| Formula | Symmetry | Case | Method | min. optical phonon freq. at Γ (imag. as negative) [cm^-1] |
|---|---|---|---|---|
| Sn2SSe | P3m1, no. 156 | at the lattice parameters of Pb2SSe | SevenNet-0 (machine-learned potential) | 26.05 |
| Hg2SeTe | P-4m2, no. 115 | - | PET-OMat-S+D3(BJ) (machine-learned potential) | 16.14 |